| Formula | Space group | Case | Functional | Result |
|---|---|---|---|---|
| RuMoSi | F-43m | - | r²SCAN | a-axis lattice constant 5.784 Å; calculated density 7.728 g/cm³; mean nearest-neighbor separation 2.504 Å; closest atom–atom distance 2.504 Å |
| ordered Sn0.5Ge0.25Si0.25O2 | Imm2 | antimony at the tin position (site 1 of 2), sublattice concentration 1/8 | GGA-PBEsol | a-axis lattice constant 6.445 Å; lattice parameter b 6.505 Å; lattice parameter c 6.022 Å; mean dopant–neighbour distance over the 6 closest atoms 2.010 Å; volume change per atom 1.059 % |
| Ti2NbAl9 | C2/m | Hf substituting for Ti, 1 in 6 | GGA-PBEsol | a-axis lattice constant 9.421 Å; lattice parameter b 3.827 Å; lattice parameter c 11.48 Å; mean dopant–neighbour distance over the 12 closest atoms 2.848 Å; volume change per atom 0.977 % |
| C15 Ir2La | - | barium at the lanthanum position, sublattice concentration 1/8 | GGA-PBEsol | a-axis lattice constant 7.664 Å; mean dopant–neighbour distance over the 16 closest atoms 3.250 Å; volume change per atom 0.925 % |
| β-lithium orthophosphate | - | sodium at the lithium position (site 1 of 2), sublattice concentration 1/12 | GGA-PBE | a-axis lattice constant 6.301 Å; lattice parameter b 5.259 Å; lattice parameter c 4.933 Å; mean dopant–neighbour distance over the 4 closest atoms 2.256 Å; volume change per atom 2.909 % |
| TiGeSi | Fdd2 | - | LDA | a-axis lattice constant 4.845 Å; lattice parameter b 8.548 Å; lattice parameter c 8.301 Å; calculated density 5.742 g/cm³; mean nearest-neighbor separation 2.549 Å; closest atom–atom distance 2.547 Å |
| Ni2Fe3 | C2/m | - | GGA-PBE | a-axis lattice constant 8.314 Å; lattice parameter b 2.505 Å; lattice parameter c 6.216 Å |
| Hg4ZnTe5 | Cm | As substituting for Te (site 5 of 5), 1 in 15 | GGA-PBE | a-axis lattice constant 7.996 Å; lattice parameter b 4.620 Å; lattice parameter c 19.03 Å; mean dopant–neighbour distance over the 4 closest atoms 2.612 Å; volume change per atom -1.767 % |